Computed values

Compound & Space group & Functional & Result \\
\hline
BaCu$_2$Ga$_2$ intermetallic & C2/c & r²SCAN & closest Cu–Ga contact distance 2.41 Å; closest Ba–Cu contact distance 3.31 Å \\
MnRhPt2 & P4/mmm & r²SCAN & closest Mn–Rh contact distance 2.73 Å; Pt–Pt nearest-neighbor distance 2.73 Å \\
Mg4Rh2GaAl & P-6m2 & r²SCAN & closest Rh–Al contact distance 2.50 Å; closest Rh–Ga contact distance 2.50 Å; Mg–Mg nearest-neighbor distance 2.87 Å; closest Mg–Rh contact distance 2.87 Å \\
Ca$_2$NiWO$_6$ (calcium nickel tungsten oxide) & C2/m & r²SCAN+U & closest W–O contact distance 1.91 Å; closest Ni–O contact distance 2.04 Å; closest Ca–O contact distance 2.31 Å \\